Computed values

Ba₂Ti₅O₉ (P4/mmm), neutral Ba vacancy defect (VBa), 32-atom simulation cell, with respect to the elemental phases by r2SCAN+D3(BJ)-ATM → ΔEf 5.00 eV
Ac₂S₂Te (P3̄m1) by r2SCAN+D4 → electron effective mass 0.57 m0
BaRh₂B₂ (I4/mmm), neutral Ba vacancy defect (VBa), 25-site supercell by DFT (PBEsol) → density of electronic states g(E) within roughly 0.4 eV on either side of the Fermi level 0.303 states/eV per atom
TlPbBr₃ (Cmcm), S atom occupying a Br lattice site (SBr) (2-fold site), 1 in every 18 substituted by r2SCAN+rVV10 (remark: doubtful: it includes the strain energy of another functional's geometry) → substitutional energy 2.47 eV
BaCdOS(112̄0) surface (P6₃mc), 10.4-Å-thick slab by hybrid DFT (HSE06) → mean nearest-neighbour (NN) spacing 2.289 Å, slab thickness between the outermost nuclei 8.539 Å, minimum nearest-neighbour distance 2.057 Å
Zr₄NiP(101) surface (P4/mcc), 6.1-Å-thick slab by hybrid DFT (HSE06) → E_vac − EF 3.37 eV
EuTaO4 (C2/c), Cl substituting for O (3-fold site), 1 in 16 by DFT (r2SCAN) → density of electronic states g(E) within roughly 0.4 eV on either side of the Fermi level 0.250 states/eV per atom, electron spin polarization in an energy window around EF 100 %, total spin moment per cell 25 Bohr magnetons, largest atomic spin magnetic moment 6.216 Bohr magnetons
NbMo3S8 (Cm) by HSE06+D3(BJ) (remark: doubtful: it includes the strain energy of another functional's geometry) → heat of formation -1.10 eV per atom